Computed values

Formula & Space group & Functional & Result \\
\hline
TiCuGeAs & No. 129 & DFT (r2SCAN) & R(450 nm) 51 %; R(550 nm) 50 %; R(633 nm) 49 %; R(650 nm) 50 % \\
SrCo₂Al₉ & No. 191 & DFT (r2SCAN) & Co 3d orbital occupancy per atom 8.1; DOS-weighted average of E − EF over occupied Co 3d states -2.15 eV; Al 3p orbital occupancy per atom 2.3; DOS-weighted average of E − EF over occupied Al 3p states -3.62 eV \\
CeCr2Al20 & Fd-3m & DFT (r2SCAN) & relative change in magnetic moment per unit volumetric strain, (dM/M)/(dV/V) 3.28; bulk modulus of elasticity 93.7 GPa \\
BiCu₃Ni₄O₁₂ & No. 204 & r²SCAN+U & unscreened free-carrier plasma energy ħω_p 2.49 eV; lowest volume plasmon energy Ep 8.28 eV; solar energy absorption of an opaque layer 62 %; daylight transmission at 10 nm thickness 54 %; avg. Im ε_inter for λ from 800 to 2500 nm 14 \\